Computed values

Task: estimate the PET-OMat-S (machine-learned potential) result for In4N2AsSb in P-4m2 (+0.5% uniaxial strain along [100]).
Answer: E_strained − E_unstrained 0.132 meV atom⁻¹ and stress along the uniaxial loading direction (positive for tension) 0.329 GPa

Q: What does MACE-MPA-0 (machine-learned potential) give for orthorhombic MnFe6Al5 in Cmmm (biaxial ε∥ = -3%, (001) plane)?
A: The E_strained − E_unstrained is 9.367 meV atom⁻¹ and the mean in-plane stress σ∥ (positive = tensile) is -3.546 GPa.

Q: What does GGA-PBEsol give for Mo3RuIrPt in Amm2 (-2.4% uniaxial strain along [001]) (remark: doubtful)?
A: The E_strained − E_unstrained is 10.08 meV atom⁻¹.

Task: estimate the GGA-PBEsol result for monoclinic ordered Si0.5Sn0.5 in Cm (biaxial ε∥ = -1%, (001) plane).
Answer: E_strained − E_unstrained 2.183 meV atom⁻¹ and mean in-plane stress σ∥ (positive = tensile) -1.211 GPa

Task: estimate the SevenNet-l3i5 (machine-learned potential) result for AlNbO4 in P21212 (+1% biaxial strain in the (100) plane, other dimensions held).
Answer: E_strained − E_unstrained 2.937 meV atom⁻¹ and mean in-plane stress σ∥ (positive = tensile) 4.380 GPa

Task: estimate the EAM (force field) result for tetragonal AgPtCuAl5 in P4mm (+1.5% uniaxial deformation along [001]) (remark: doubtful: it relaxed to a cell whose proportions differ from the given one's by over 8%).
Answer: E_strained − E_unstrained 0.566 meV atom⁻¹ and stress along the uniaxial loading direction (positive for tension) 0.755 GPa

Task: estimate the r²SCAN result for orthorhombic ordered Hg0.75Zn0.25Se in Amm2 (+1.5% biaxial strain in (100), no Poisson relaxation).
Answer: E_strained − E_unstrained 4.384 meV atom⁻¹ and mean in-plane stress σ∥ (positive = tensile) 1.695 GPa

Task: estimate the PET-OMAD-S (machine-learned potential) result for monoclinic RbAlP in C2/m (+1.6% uniaxial deformation along [010]).
Answer: E_strained − E_unstrained 1.114 meV atom⁻¹ and stress along the uniaxial loading direction (positive for tension) 0.925 GPa

Task: estimate the MACE-MPA-0+D3(BJ) (machine-learned potential) result for orthorhombic HfSn3O8 in Cmmm (-2.25% biaxial strain in (100), no Poisson relaxation).
Answer: E_strained − E_unstrained 20.86 meV atom⁻¹ and mean in-plane stress σ∥ (positive = tensile) -12.79 GPa

Q: What does vdW-DF3-opt2 give for tetradymite-type Sb2SeTe2 in R-3m (+5.4% shear strain between [1-100] and [0001])?
A: The E_strained − E_unstrained is 5.881 meV atom⁻¹ and the stress in shear is 0.951 GPa.

Q: What does r²SCAN give for monoclinic ordered Sc0.75Al0.25N in P2/m (biaxial ε∥ = +1.5%, (100) plane)?
A: The E_strained − E_unstrained is 6.514 meV atom⁻¹ and the mean in-plane stress σ∥ (positive = tensile) is 6.620 GPa.

Q: What does GGA-PBEsol give for tetragonal AgCuHgSnTe4 in I-4 (+3% strain along the [100] axis, no transverse cell relaxation)?
A: The E_strained − E_unstrained is 5.089 meV atom⁻¹ and the stress along the uniaxial loading direction (positive for tension) is 1.774 GPa.

Q: What does PET-MAD-S 1.6 (machine-learned potential) give for orthorhombic ordered Cs2AgP0.5As0.5 in Amm2 (biaxial ε∥ = -0.8%, (100) plane)?
A: The E_strained − E_unstrained is 0.462 meV atom⁻¹ and the mean in-plane stress σ∥ (positive = tensile) is -0.259 GPa.

Task: estimate the r²SCAN result for tetragonal magnesium boron nitride (Mg3BN3) in P4/mmm (+1% uniaxial deformation along [001]).
Answer: E_strained − E_unstrained 0.824 meV atom⁻¹ and stress along the uniaxial loading direction (positive for tension) 2.663 GPa

Task: estimate the PET-OMat-S (machine-learned potential) result for ε-cobalt in P4132 (-4.5% biaxial strain in (110), no Poisson relaxation).
Answer: E_strained − E_unstrained 51.08 meV atom⁻¹ and mean in-plane stress σ∥ (positive = tensile) -16.76 GPa

Q: What does GGA-PBEsol give for hexagonal HfFe6Ge6 in P6/mmm (-2.4% biaxial strain in (10-10), no Poisson relaxation) (remark: doubtful)?
A: The E_strained − E_unstrained is 23.30 meV atom⁻¹.

Task: estimate the MEAM (force field) result for orthorhombic Mn2FeCo4Ni5 in Pmm2 (+3% biaxial strain in (001), no Poisson relaxation).
Answer: E_strained − E_unstrained 23.98 meV atom⁻¹ and mean in-plane stress σ∥ (positive = tensile) 10.57 GPa

Q: What does PET-OMat-S+D3(BJ) (machine-learned potential) give for BaBF5 in Pmn21 (+1.5% biaxial strain in the (001) plane)?
A: The E_strained − E_unstrained is 1.601 meV atom⁻¹ and the mean in-plane stress σ∥ (positive = tensile) is 1.191 GPa.

Task: estimate the r²SCAN result for 2H-strontium nickelate (+1.5% uniaxial deformation along [1-100]).
Answer: E_strained − E_unstrained 1.357 meV atom⁻¹ and stress along the uniaxial loading direction (positive for tension) 2.421 GPa

Task: estimate the SevenNet-0 (machine-learned potential) result for triclinic Cu3AgPb2Te6 in P1 (+1.5% uniaxial deformation along [001]).
Answer: E_strained − E_unstrained 0.232 meV atom⁻¹ and stress along the uniaxial loading direction (positive for tension) 0.152 GPa

Task: estimate the PET-MAD-S 1.6 (machine-learned potential) result for orthorhombic Al2NbVO8 in Pmma (biaxial ε∥ = +1.2%, (001) plane).
Answer: E_strained − E_unstrained 1.325 meV atom⁻¹ and mean in-plane stress σ∥ (positive = tensile) 1.541 GPa

Q: What does PET-OMat-S (machine-learned potential) give for trigonal ordered Ba0.5Sr0.5RhO3 in P3m1 (biaxial ε∥ = +1.2%, (0001) plane)?
A: The E_strained − E_unstrained is 1.825 meV atom⁻¹ and the mean in-plane stress σ∥ (positive = tensile) is 1.567 GPa.

Task: estimate the MACE-MPA-0+D3(BJ) (machine-learned potential) result for CdAl2SnO6 in P-3m1 (+2% biaxial strain in the (0001) plane).
Answer: E_strained − E_unstrained 2.677 meV atom⁻¹ and mean in-plane stress σ∥ (positive = tensile) 1.288 GPa

Q: What does PET-OMAD-S (machine-learned potential) give for monoclinic PbSi6CGe6 in Cm (biaxial ε∥ = -0.5%, (001) plane)?
A: The E_strained − E_unstrained is 0.486 meV atom⁻¹ and the mean in-plane stress σ∥ (positive = tensile) is -0.771 GPa.